formula; case; functional; remark; net s spin on the atom (in its PAW sphere) [electrons]; net p spin on the atom (in its PAW sphere) [electrons]
amorphous InGaZnO4 (cooled at 270 K/ps); "O atom (neighbours Ga at 1.83 Å (which has 4 O), Zn at 1.93 Å (4 O), In at 2.14 Å (4 O); 2.96 Å from the defect) at an O vacancy holding one H (charge 0; as H on metal; the missing O was bonded to 2 In and 2 Zn; nearest metals Zn at 1.7 Å, Zn at 1.8 Å, Ga at 2.7 Å, In at 2.7 Å and Ga at 3.3 Å)"; r²SCAN; "a learned potential made the glass; it may ionize in a larger cell; this form is never the stable one in HSE06"; 0.013; 0.086